Computed values

Mg4ZnO5 (1 1 0) (I4/m, tetragonal), 18.9 Å thick layer / GGA-PBEsol / average nearest-neighbor distance ⟨dNN⟩: 2.056 Å / slab thickness between the outermost nuclei: 18.09 Å / minimum interatomic distance: 1.941 Å
AuCuSb2, (10-10) film, t ≈ 11 Å, outermost Sb atoms replaced with Pb / GGA-PBE / average nearest-neighbor distance ⟨dNN⟩: 2.699 Å / thickness excluding van der Waals radii: 10.29 Å / distance from a substituted site to the nearest host atom in the film: 2.887 Å
AgCuAl2O4 (11-20) (P-6m2, hexagonal), 7.3 Å thick layer / GGA-PBE / average nearest-neighbor distance ⟨dNN⟩: 1.880 Å / slab thickness between the outermost nuclei: 6.090 Å / minimum interatomic distance: 1.782 Å
Al5P2As3 (0 1 0) (Cm, monoclinic), 7.9 Å thick layer / GGA-PBEsol / average nearest-neighbor distance ⟨dNN⟩: 2.374 Å / slab thickness between the outermost nuclei: 6.531 Å / minimum interatomic distance: 2.331 Å
ThAg2 (10-11) (P6/mmm, hexagonal), 10.3 Å thick layer / r2SCAN meta-GGA / average nearest-neighbor distance ⟨dNN⟩: 2.914 Å / slab thickness between the outermost nuclei: 8.402 Å / minimum interatomic distance: 2.784 Å
CdSnS2 (R3m, rhombohedral), sheet, 1-layer slab / r2SCAN+D3(BJ) / average nearest-neighbor distance ⟨dNN⟩: 2.540 Å / thickness excluding van der Waals radii: 4.861 Å / cell length a: 4.073 Å
FeNiS4 (1 1 0) (P2/m, monoclinic), 8.1 Å thick layer / DFT-LDA (remark: doubtful) / average nearest-neighbor distance ⟨dNN⟩: 2.149 Å / slab thickness between the outermost nuclei: 6.423 Å / minimum interatomic distance: 2.084 Å
rocksalt ZrN (0 0 1), 11.4 Å thick layer / r2SCAN meta-GGA / average nearest-neighbor distance ⟨dNN⟩: 2.253 Å / slab thickness between the outermost nuclei: 9.311 Å / minimum interatomic distance: 2.190 Å
Al4P2AsSb (0 1 0) (Cm, monoclinic), 6.1 Å thick layer / GGA-PBE / average nearest-neighbor distance ⟨dNN⟩: 2.414 Å / slab thickness between the outermost nuclei: 4.935 Å / minimum interatomic distance: 2.336 Å
fluorite-type BaCl2 (1 1 1), 12.5 Å thick layer / r2SCAN meta-GGA / average nearest-neighbor distance ⟨dNN⟩: 3.163 Å / slab thickness between the outermost nuclei: 10.64 Å / minimum interatomic distance: 3.151 Å
W2MoS3Se3 (Cm, monoclinic), sheet, 2-layer slab / PBE+D3(BJ) / average nearest-neighbor distance ⟨dNN⟩: 2.445 Å / thickness excluding van der Waals radii: 9.697 Å / average interlayer spacing: 6.260 Å
KCaCO3F (11-20) (P-6m2, hexagonal), 12.7 Å thick layer / GGA-PBEsol / average nearest-neighbor distance ⟨dNN⟩: 1.762 Å / slab thickness between the outermost nuclei: 12.23 Å / minimum interatomic distance: 1.266 Å
Bi2O2Te (1 0 1) (I4/mmm, tetragonal), 3.8 Å thick layer / GGA-PBE / average nearest-neighbor distance ⟨dNN⟩: 2.326 Å / slab thickness between the outermost nuclei: 1.947 Å / minimum interatomic distance: 2.124 Å
HfTiGe2 (0 1 0) (Amm2, orthorhombic), 5.7 Å thick layer / GGA-PBEsol / average nearest-neighbor distance ⟨dNN⟩: 2.656 Å / slab thickness between the outermost nuclei: 4.117 Å / minimum interatomic distance: 2.593 Å
Zr2AlC MAX phase (P63/mmc), (11-20) surface, 4.9 Å film / GGA-PBEsol / average nearest-neighbor distance ⟨dNN⟩: 2.319 Å / slab thickness between the outermost nuclei: 3.133 Å / minimum interatomic distance: 2.159 Å
rock-salt PbTe (Fm-3m), (001) surface, 12.9 Å film / GGA-PBEsol / average nearest-neighbor distance ⟨dNN⟩: 3.049 Å / slab thickness between the outermost nuclei: 9.747 Å / minimum interatomic distance: 3.030 Å
CoFe (0 1 0) (Cmmm, orthorhombic), 8.0 Å thick layer / GGA-PBEsol / average nearest-neighbor distance ⟨dNN⟩: 2.387 Å / slab thickness between the outermost nuclei: 6.127 Å / minimum interatomic distance: 2.351 Å
Ga3AsP2 (1 0 0) (Cmc2_1, orthorhombic), 17.5 Å thick layer / GGA-PBEsol / average nearest-neighbor distance ⟨dNN⟩: 2.351 Å / slab thickness between the outermost nuclei: 15.90 Å / minimum interatomic distance: 2.293 Å
B2NAs (C2/m), (010) surface, 5.3 Å film / GGA-PBEsol / average nearest-neighbor distance ⟨dNN⟩: 1.570 Å / slab thickness between the outermost nuclei: 4.419 Å / minimum interatomic distance: 1.360 Å
NiAs-type BiNi (10-10), 14.2 Å thick layer / GGA-PBEsol / average nearest-neighbor distance ⟨dNN⟩: 2.607 Å / slab thickness between the outermost nuclei: 12.78 Å / minimum interatomic distance: 2.537 Å
Zn2Al5 (1 0 0) (C2/m, monoclinic), 9.4 Å thick layer / GGA-PBE / average nearest-neighbor distance ⟨dNN⟩: 2.738 Å / slab thickness between the outermost nuclei: 8.581 Å / minimum interatomic distance: 2.692 Å
VO2, (001) film, about 7 Å thick, with Mn for the outermost V / GGA-PBE / average nearest-neighbor distance ⟨dNN⟩: 1.853 Å / thickness excluding van der Waals radii: 5.564 Å / distance from a substituted site to the nearest host atom in the film: 1.898 Å
Ga (Cmce), (010) surface, 15.3 Å film / GGA-PBEsol / average nearest-neighbor distance ⟨dNN⟩: 2.580 Å / slab thickness between the outermost nuclei: 13.53 Å / minimum interatomic distance: 2.530 Å
C49 ZrSi2 (1 1 0), 10.7 Å thick layer / GGA-PBEsol / average nearest-neighbor distance ⟨dNN⟩: 2.521 Å / slab thickness between the outermost nuclei: 9.563 Å / minimum interatomic distance: 2.384 Å
CsRbTiF6 (11-20) (P3m1, trigonal), 9.1 Å thick layer / GGA-PBEsol / average nearest-neighbor distance ⟨dNN⟩: 2.085 Å / slab thickness between the outermost nuclei: 8.685 Å / minimum interatomic distance: 1.814 Å
W2Mo2S5Se3 (Cm), sheet, 2 layers / r2SCAN+D3(BJ) / average nearest-neighbor distance ⟨dNN⟩: 2.430 Å / thickness excluding van der Waals radii: 9.823 Å / average interlayer spacing: 6.368 Å
In (I4/mmm), (001) surface, 9.1 Å film / GGA-PBE / average nearest-neighbor distance ⟨dNN⟩: 3.365 Å / slab thickness between the outermost nuclei: 6.985 Å / minimum interatomic distance: 3.365 Å
MnPtSb (1 1 0) (F-43m, cubic), 4.4 Å thick layer / GGA-PBE / average nearest-neighbor distance ⟨dNN⟩: 2.568 Å / slab thickness between the outermost nuclei: 2.570 Å / minimum interatomic distance: 2.510 Å
CuInSe2 (11-20) (R3m, rhombohedral), 4.1 Å thick layer / GGA-PBEsol / average nearest-neighbor distance ⟨dNN⟩: 2.419 Å / slab thickness between the outermost nuclei: 2.701 Å / minimum interatomic distance: 2.315 Å
AlBN2, (010) film, ~10 Å thick, indexed on the ordered crystal's axes, outermost Al replaced by Sc / GGA-PBE / average nearest-neighbor distance ⟨dNN⟩: 1.676 Å / thickness excluding van der Waals radii: 8.720 Å / distance from a substituted site to the nearest host atom in the film: 1.960 Å
Bi2OS2 (P4/nmm, tetragonal), sheet, 1-layer slab / PBE+D3(BJ) / average nearest-neighbor distance ⟨dNN⟩: 2.501 Å / thickness excluding van der Waals radii: 11.04 Å / cell length a: 3.937 Å
Cd3Hg2Se5 (1 0 0) (I-4m2, tetragonal), 6.5 Å thick layer / GGA-PBEsol / average nearest-neighbor distance ⟨dNN⟩: 2.599 Å / slab thickness between the outermost nuclei: 4.753 Å / minimum interatomic distance: 2.580 Å